With r²SCAN, we obtain for the neutral oxygen vacancy in alpha-zinc pyrovanadate a vacancy-induced change in total magnetic moment of 2 μ_B.
With r²SCAN, we obtain for a neutral Ni vacancy in Ni3Ga (space group Pm-3m) a vacancy-induced change in total magnetic moment of -0.56 μ_B.
Calculations on the neutral nickel vacancy in TaNiO4 (space group I41md, #109) with r²SCAN+U yield a vacancy-induced change in total magnetic moment of -2 μ_B.
Calculations on the neutral selenium vacancy in AlBiSe3 (space group Ama2, #40) with r²SCAN+D4 yield a vacancy-induced change in total magnetic moment of 0.00 μ_B.
Calculations on the neutral oxygen vacancy in AlIn3O6 (space group Ia-3, #206) with r²SCAN yield a vacancy-induced change in total magnetic moment of 0.00 μ_B.
Calculations on the neutral zinc vacancy in Zn2CdMgTe4 (space group I-4, #82) with r²SCAN+rVV10 yield a vacancy-induced change in total magnetic moment of 0.00 μ_B.
With r²SCAN, we obtain for the neutral selenium vacancy in GaHo2Se (space group Cmcm, #63) (remark: 4f moments left out) a vacancy-induced change in total magnetic moment of 0.00 μ_B.
With r²SCAN, we obtain for a neutral O vacancy in Sr2Bi2O5 (space group Pnma) a vacancy-induced change in total magnetic moment of 0.00 μ_B.